{"compound": "[Mn(C₂H₆O₇P₂)(H₂O)₄]+ (solvent: water)", "system": "octahedral, quintet, ligand bound by 2 phosphoryl O, protonated at alcohol O and phosphoryl O ×2; ligand, in any protonation state: 1-hydroxyethane-1,1-diphosphonate", "method": "B3LYP-D4/C-PCM with no outer waters", "O-H bond length of the most positive H [Å]": 0.974, "zero-point energy [kJ/mol]": 546.5, "coordination number of Mn": 6}
{"compound": "[Al(C₁₀H₁₃N₂O₈)(H₂O)]⁰(aq)", "system": "octahedral, singlet, ligand bound by 2 amine N and 3 carboxyl O, protonated at carboxyl O; ligand, in any protonation state: ethylenediaminetetraacetate", "method": "B3LYP-D4/C-PCM with no outer waters", "O-H bond length of the most positive H [Å]": 0.972, "zero-point energy [kJ/mol]": 734.6, "coordination number of Al": 6}